First-principles data

amorphous SiO2 with 4.1 Si-CH3 per nm², recoil ejection of Si from the surface, kick along the outward normal to the Si atom, which has 4 Si-O bonds to the surface and lies 5.60 Å below the highest atom, 1.45 nm² cell at 0 K, one trajectory after a recoil of 28.22 eV
functional: r²SCAN molecular dynamics
remark: a learned potential made the glass
upward displacement of the Si atom at 38.49 fs: 3.58 angstrom
upward displacement of the Si atom at 47.49 fs: 4.05 angstrom
upward displacement of the Si atom at 57.99 fs: 4.51 angstrom
upward displacement of the Si atom at 71.49 fs: 5.02 angstrom
upward displacement of the Si atom at 86.49 fs: 5.53 angstrom
upward displacement of the Si atom at 101.49 fs: 6.01 angstrom